Ga1 In1 O4 Zn1 (P2/m, No. 10), v$_{\mathrm{O}}$-v$_{\mathrm{Zn}}$ associate, cation-ordered structure, O site coordinated by 2 Ga + 2 Zn, average distance 1.99 Å, total magnetic moment 0 μB for q = +2 and 1 μB for q = +1, metastable configuration for q = +1 by r2SCAN + one-dimensional multiphonon theory with HSE06 coupling (remark: one charge is never the lowest (negative U); one charge would lose its carrier to a band; from an extrapolated curve; such values missed their lab check badly, and real capture can be far faster) -> direct multiphonon capture cross-section at 300 K (hole capture at charge +1) 7.1e-21 cm²
diamond cubic Si (Fd$\bar{3}$m, No. 227), Co$_{\mathrm{Si}}$ center, total magnetic moment 2 μB for q = -1 and 3 μB for q = -2 by HISS + one-dimensional multiphonon theory with HSE06 coupling (remark: such values missed their lab check badly, and real capture can be far faster) -> direct multiphonon capture cross-section at 300 K (electron capture at charge -1) 2.1e-19 cm²
α-GaN, N$_{\mathrm{i}}$ center, total magnetic moment 2 μB for q = +1 and 1 μB for q = 0 by HISS + one-dimensional multiphonon theory with HSE06 coupling (remark: depends on where the coupling is taken; such values missed their lab check badly, and real capture can be far faster) -> direct multiphonon capture cross-section at 300 K (hole capture at charge 0) 5.1e-20 cm²
4H-SiC (P6$_3$mc, No. 186), Cd$_{\mathrm{Si}}$ center, h configuration on the Si sublattice, M(q = 0) = 2 μ_B, M(q = -1) = 1 μ_B by DD-r2SCAN + one-dimensional multiphonon theory with HSE06 coupling (remark: from an extrapolated curve; other routes probably dominate; such values missed their lab check badly, and real capture can be far faster) -> direct multiphonon capture cross-section at 300 K (hole capture at charge -1) 4.6e-17 cm²